Q: What does r²SCAN+rVV10 give for the reaction O-Al(OMe)2* + H2O → O-Al(OH)(OMe)* + MeOH (co-reactant's ligand exchange; following O-H* + Al(OMe)3 → O-Al(OMe)2* + MeOH; the grafted Al is bonded to one O and two OH of the surface) on (0001) surface of α-Al2O3, hydroxylated with 15.3 bridging OH per nm² (1.37 nm² supercell)?
A: The length of the new aluminum–oxygen bond in the reaction product is 1.79 Å.